First-principles data

With HSE06 ΔSCF on r²SCAN geometries, we obtain for an O atom (neighbours Ga at 1.94 Å (which has 5 O), In at 2.12 Å (6 O), Ga at 2.14 Å (5 O), In at 2.25 Å (5 O); 3.74 Å from the defect) at an O vacancy holding one H (charge +1; as H on metal; the missing O was bonded to 1 In and 2 Ga; nearest metals Ga at 1.8 Å, In at 2.2 Å, Ga at 2.5 Å, Ga at 3.4 Å and Ga at 3.8 Å) in amorphous indium gallium zinc oxide with an atomic ratio of In:Ga:Zn = 2:3:1 (remark: not checked against measurements; a learned potential made the glass; without the cell's charged background, about 0.2 eV higher per unit of positive charge) a ΔE_B(O 1s) with respect to the pristine-film O average of -0.28 eV.